First-principles data

Compound, Symmetry, System, Method, Remark, Result, lab value
potassium calcium triiodide, Pnma, -, r2SCAN+rVV10, -, "heavier-carrier mean m* 1.58 m_0; mean effective mass ratio max(m_e*, m_h*)/min(m_e*, m_h*) 1.96", -
AuCsBr3 perovskite, I4/mmm, -, PBE0, -, computed E_g (direct) 2.22 eV; density ρ 5.09 g/cm^3, "optical gap 1.6 eV (distorted perovskite, optical reflectivity)"
TiCu2K2Te4, C222, temperature: 300, "Boltzmann equation in PET-MAD, on a structure that the potential relaxed and DFT didn't", -, "average κ_L at 300 K (MLIP, BTE) 1.00 W/m-K; lattice thermal conductivity along the most conductive direction at 300 K from the Boltzmann transport equation with a machine-learned potential 1.23 W/m-K; lattice thermal conductivity along the least conductive direction at 300 K (BTE, machine-learned potential) 0.57 W/m-K; ratio of κ_L along the most conductive direction to that along the least conductive at 300 K (Boltzmann transport, ML interatomic potential) 2.14; average isotopically pure lattice thermal conductivity at 300 K (BTE, machine-learning potential) 1.01 W/m-K; average phonon linewidth as a percentage of frequency at 300 K from a BTE calculation with a machine learning potential (MLP) 2.6 %", -
cadmium orthosilicate, Fddd, -, r²SCAN, -, density ρ 6.01 g/cm^3; energy relative to the most stable decomposition products -13 meV/atom; cohesion energy 4.65 eV/atom, -
AcKO2, P63/mmc, -, GGA-PBEsol, -, computed energy band gap 2.95 eV, -
Bi2TlTe2, R-3m, -, r2SCAN+rVV10, -, volume per atom 34.4 Å3/atom, -
SrLiSb, P63/mmc, -, HSE06, -, computed E_g (direct) 1.80 eV, -
γ-magnesium silver antimonide, -, -, r²SCAN, -, total magnetic moment per atom 0.00 μB/atom, -
CuLu3SiS7, P63, -, HSE06, -, computed energy band gap 3.08 eV, -
PaBO4, I41/amd, -, r²SCAN, -, density ρ 7.73 g/cm^3; energy relative to the most stable decomposition products 12 meV/atom; cohesion energy 7.28 eV/atom, -
KAlBr4, I41/a, -, r2SCAN+rVV10, -, total magnetic moment per atom 0.00 μB/atom, -
antimony(III) oxide fluoride, Pca21, -, r2SCAN+D4, -, ΔE_f -1.90 eV/atom, -
SnYbGe, Cmcm, -, r²SCAN, -, "electrical resistivity due to phonon scattering at 300 K along the least resistive direction 16.51 μΩ cm; ratio of the largest to the smallest principal resistivity 3.11; phonon-limited resistivity at 77 K from the Ziman formula (r2SCAN) 5.04 μΩ cm; phonon-limited temperature coefficient of resistivity α (r2SCAN, 300 K) 0.343 % per K; Drude momentum relaxation time at T = 300 K calculated with r²SCAN 9.2 fs; ħω_p (r²SCAN) 4.73 eV", -
Bi3O2SBr3, P4mm, -, r2SCAN+rVV10, or more, maximum eigenvalue of the hole effective-mass tensor 50 m_0, -
AlAuSiSe4, I-4, -, r²SCAN, -, computed energy band gap 1.87 eV, -
Ac2Ge3O9, I23, -, r²SCAN, -, ΔE_f -2.53 eV/atom, -
Rb2LiGaF6, P4/mmm, -, r²SCAN, without LO-TO splitting, highest-frequency Γ mode without LO–TO splitting 520 cm^-1, -
Li5NCl2, P-3m1, -, r²SCAN, -, volume per atom 13.7 Å3/atom, -
ZnSr2H6, Fm-3m, -, r2SCAN+rVV10, -, pressure dependence of the mean index of refraction d⟨n⟩/dP 11.32 10⁻³ per GPa; maximum stress-optic constant C 13.98 per TPa; max. AOFM for longitudinal acoustic waves 6.61 10⁻¹⁵ s³/kg; maximum Brillouin figure of merit n⁷p²/(ρv) 378 10⁻⁹ m² s/kg, -
SrZn5, P6/mmm, -, "phonons alone in PBEsol, at 300 K", -, 300 K mean free path of conduction electrons 9.1 nm, -
AuMgSb, P63/mmc, -, GGA-PBE, -, volume per atom 21.8 Å3/atom, -
Hf2CaN3, P-3m1, -, r2SCAN+rVV10, -, lowest plasma energy ħω_p over all polarisations 2.95 eV; flat-surface absorptance averaged over the solar spectrum 49 %; −ε′/ε″ (633 nm) 0.70; R(633 nm) 37 %, -
RhLiS2, P-3m1, "temperature: 300, bands: hse06, carriers: holes, doping: 19", phonons at Γ and the response to a field (r2SCAN), -, zero-frequency dielectric constant ε(0) given to AMSET 16.6; effective polar phonon frequency in energy units 42 meV, -
Au8Li, I4/mmm, -, r²SCAN, -, density ρ 17.14 g/cm^3; energy relative to the most stable decomposition products -1 meV/atom; cohesion energy 3.38 eV/atom; DOS(E_F) 0.27 per eV per atom, -
CrAlTe2, I-42d, -, r2SCAN+rVV10, -, ΔE_f -0.29 eV/atom, -
SbOBr, C2/m, -, HSE06, -, computed energy band gap 3.09 eV, -
CoCaB4, Cmmm, -, GGA-PBEsol, -, total magnetic moment per atom 0.00 μB/atom, -
AgTlSe, P4/nmm, -, r2SCAN+rVV10, without LO-TO splitting, highest-frequency Γ mode without LO–TO splitting 148 cm^-1, -
AuCaSi, P63/mmc, -, r2SCAN+rVV10, -, "maximum directional plasma frequency ω_p,max 5.82 eV; ħω_p,max − ħω_p,min 2.24 eV", -
downeyite (selenious anhydride), -, "gap: HSE06, wavelength: 589, thickness: 500", "r2SCAN+rVV10 with independent particles and HSE06's gap, where absorption reaches 1 per μm", "by direct transitions alone, 0.28 eV above the indirect gap", photon energy at α = 1 × 10⁴ cm⁻¹ 5.34 eV, -
Ba2PdTiO6, P3m1, -, HSE06, -, volume per atom 14.9 Å3/atom, -
Ag2Li3H3, I4/mmm, -, vdW-DF3-opt2, -, volume per atom 10.4 Å3/atom, -